DFT results

Crystal; Functional; Work of separation [J/m²]; Shortest distance across [Å]; Contact potential [eV]
P-6m2 MoC (10-10)/R-3m Bi (01-12) interface; r2SCAN+rVV10; 1.56; 2.28; 1.19